DFT results

- adsorbate-free W(110), surface W atom (bonded to H and 10 W; level with the adsorbate-free surface's top heavy atom; one of 2 alike) beside reacted Mo(NMe2)4 (split into C8H22MoN4 (on W) and 2 × H (on W)), coverage 0.88 per nm²: RPBE ΔSCF on r²SCAN+rVV10 geometries (remark: its lab check passed, but had no case like this; other products may be lower) W 4f7/2 binding energy (referenced to the Fermi level, calibrated to one measured line) 31.14 eV, W 4f7/2 binding energy shift relative to the substrate peak -0.25 eV